DFT results

Ag3Pd3InSb (space group Imm2, orthorhombic) (-1.2% equibiaxial strain in (010)) was studied in GGA-PBEsol, where its average volume per atom equals 16.8 Å3/atom.